Calculated properties

When Co segregated to the Σ11 (113)[1-10] symmetric tilt GB in face-centred cubic Ir (solute concentration per unit boundary area: 1.17 nm⁻²) is calculated with r2SCAN (remark: this method missed its lab check), the minimum segregation energy over all sites, relative to the most stable bulk Ir site (negative if bound) is -0.12 eV.